DFT results

At the PET-OMat-S (machine-learned potential) level, trigonal Sn$_{2}$Re$_{2}$SeTe$_{7}$ in P3m1, trigonal (remark: doubtful: it includes the strain energy of another functional's geometry) shows a formation enthalpy of 0.13 eV atom⁻¹.